wurtzite GaN in P6<sub>3</sub>mc, nearest-neighbor Mg<sub>Ga</sub>–Mn<sub>Ga</sub> pair, charge -1, spin 2, about Cs symmetry, nucleus: Ga with 4 N at 1.93 to 1.95 Å, 3.18 Å from the atom with the most spin, mean of 2 alike by DD-PBE0 on HSE06 geometries (remark: the isotropic part lacks core polarization) -> isotropic hyperfine parameter a(⁶⁹Ga) 14.9 MHz, b(⁶⁹Ga) (axial hf term, A∥ = a + 2b) 0.88 MHz
beta-Ga2O3 in C2/m, F on O's site next to Zn on Ga's site, charge +1, spin 1/2, on the Ga site with 4 O at a mean 1.84 Å and the O site with 3 Ga at a mean 1.91 Å, about C1 symmetry, nucleus: Ga with 4 O at 1.82 to 1.90 Å, 1.9 Å from the atom with the most spin by r2SCAN on HSE06 geometries (remark: the isotropic part lacks core polarization; in a test radical the isotropic part was over 25% off the all-electron value) -> isotropic hyperfine parameter a(⁶⁹Ga) -61.6 MHz, b(⁶⁹Ga) (axial hf term, A∥ = a + 2b) -1.21 MHz
zincblende GaP in F-43m, nearest-neighbor N<sub>P</sub>–S<sub>P</sub> pair, charge 0, spin 1/2, about Cs symmetry, nucleus: Ga with 3 P at 2.34 to 2.35 Å and 1 S at 2.40 Å, 4.31 Å from the atom with the most spin by PBEsol on HSE06 geometries (remark: this charge is never the stable one; the isotropic part lacks core polarization) -> isotropic hyperfine parameter a(⁶⁹Ga) 194 MHz, b(⁶⁹Ga) (axial hf term, A∥ = a + 2b) 6.75 MHz
zincblende AsGa in F-43m, point defect Hf<sub>Ga</sub>, charge 0, spin 1/2, about D2 symmetry, nucleus: Ga with 4 As at 2.44 to 2.46 Å, 4.07 Å from the atom with the most spin, mean of 4 alike by r2SCAN on HSE06 geometries (remark: another electronic state than HSE06's; the isotropic part lacks core polarization; in a test radical the isotropic part was over 25% off the all-electron value) -> isotropic hyperfine parameter a(⁶⁹Ga) 235 MHz, b(⁶⁹Ga) (axial hf term, A∥ = a + 2b) 4.36 MHz